First-principles data

1. BaO3Ti (Amm2): LAK (remark: doubtful: it includes the strain energy of another functional's geometry) energy relative to the C2221 structure 3.51 meV/atom
2. SnO2 (P3221): RPBE+D3 energy relative to the C2221 structure -71.92 meV/atom
3. α-quartz SiO2 (P3221): BKS (force field) energy relative to the C2221 structure -67.92 meV/atom
4. ice VIII (H2O): PBE+D4 (remark: doubtful: it includes the strain energy of another functional's geometry) energy relative to the C2221 structure 4.34 meV/atom